Formula & Case & Functional & Remark & Nuclear quadrupole interaction constant C_Q(¹¹⁵In) [MHz] & Asymmetry parameter η of the electric field gradient tensor \\
\hline
amorphous InGaZnO4 (cooled at 270 K/ps) & In atom (with a share of the trapped electrons; neighbours O at 2.22, 2.25, 2.25, 2.28 and 2.30 Å; nearest metal Ga at 2.92 Å; 1.92 Å from the defect) at an O vacancy (charge 0; the missing O was bonded to 1 In, 1 Ga and 2 Zn; nearest metals Ga at 1.5 Å, In at 1.9 Å, Zn at 2.2 Å, Zn at 2.5 Å and In at 3.5 Å) & LAK on r2SCAN geometries & such values missed their lab check, which had only other elements; a learned potential made the glass & -143 & 0.27 \\